formula  case  method  remark  ⁶⁷Zn C_Q [MHz]
amorphous gallium zinc oxide with an atomic Ga:Zn ratio of 1:1  Zn atom (bonded to 4 O at 1.88 to 2.13 Å), sample 5, generated by quenching, no defect introduced  LAK on r²SCAN geometries  such values missed their lab check; a learned potential made the glass  31.4